Calculated properties

crystal; symmetry; functional; result
GaSiTe₃; C2/m; r²SCAN+D3(BJ); average Ga-site bond length (6 nearest neighbors) 2.860 Å
HfZnMn; I4mm; GGA-PBEsol; computed bandgap energy 0.0 eV
manganese fluorotitanate; Fm3̄m; HSE; computed bandgap energy 3.6 eV
V₂Sn; I4/mmm; LDA; "DOS within ~0.2 eV of E_F 0.714 states/eV per atom; average Fermi velocity 3.098 10⁵ m/s"